transition-state theory on HSE06-D3(BJ)//r2SCAN+rVV10 with a CCSD(T) cluster correction run on α-cristobalite SiO2(101) slab with 4.9 single Si–OH groups per square nanometer of surface, reaction O-GaEt2* + N2O → O-GaEt(OEt)* + N2 (oxidant's insertion; following O-H* + GaEt3 → O-GaEt2* + C2H6; the grafted Ga is bonded to one O and one OH of the surface), 1.63 nm² cell (remark: not checked against measurements) finished: log10 of the rate of crossing the barrier in s⁻¹ (from the gas at 1 Torr, per free site, 100 °C) = -19.8, log10 of the rate of crossing the barrier in s⁻¹ (from the gas at 1 Torr, per free site, 200 °C) = -14.9, log10 of the rate of crossing the barrier in s⁻¹ (from the gas at 1 Torr, per free site, 300 °C) = -11.7, log10 of the rate of crossing the barrier in s⁻¹ (from the gas at 1 Torr, per free site, 400 °C) = -9.4, log10 of the rate constant of crossing the barrier in s⁻¹ (from the adsorbed state, 100 °C) = -13.3, log10 of the rate constant of crossing the barrier in s⁻¹ (from the adsorbed state, 200 °C) = -7.8